First-principles data

crystal; system; functional; remark; Bader charge of the attacked Mg [e]; Bader charge of the leaving O [e]
amorphous-phase CaMgSi2O6; reaction Mg-O + H2O → Mg-OH + H-O of one molecule with one Mg-O bond, at one 1.91 Å bond picked as typical, with the attacked Mg bonded to 4 O, and the leaving O to 1 Si, 1 Mg and 1 Ca at angles of 98° and 142° to the bond, before the molecule comes; r2SCAN+rVV10; a learned potential made the glass; 1.68; -1.61